Calculated properties

The Sn–Na complex (Sn_Si–Na_i) in alpha-quartz SiO2 (#154) (most favourable atomic arrangement for each defect charge) was studied in HSE06 hybrid DFT (remark: depends on the cell's size; not checked against measurements), where its pressure coefficient of the transition level's height above the valence band (+1/0) equals 110 meV/GPa and its pressure coefficient of the transition level's depth below the conduction band (+1/0) equals -5 meV/GPa.